Calculated properties

At the r²SCAN+rVV10 level, the etch step NF3(g) → F (on 1 Mg) + NF2 (on 3 Mg and 1 O), with the surface's O-Mg and Mg-O parted (NF3 breaking its N-F bond) on adsorbate-free MgO(100) (lateral cell size: 1.41 nm²) (remark: charges from the smooth valence density) shows a Bader effective charge of the reacting Mg atom at the reaction's saddle point of 1.69 e, a Bader effective charge of the reacting O atom at the reaction's saddle point of -1.32 e, a Bader effective charge of the reacting N atom at the reaction's saddle point of 0.72 e and a Bader effective charge of the reacting F atom at the reaction's saddle point of -0.58 e.